First-principles data

[hybrid DFT (HSE06)] Al2PAs in Pmn21, +2.4% uniaxial strain along [010], other dimensions held: calculated min. direct gap = 2.391 eV, hole eff. mass (directional harmonic avg.) = 0.377 m_0
[EV93] Ba3In2O5Se in P4/mmm (remark: doubtful): relative permittivity εr (electronic contribution, averaged over directions) = 5.008, isotropically averaged refractive index n(λ → ∞) = 2.238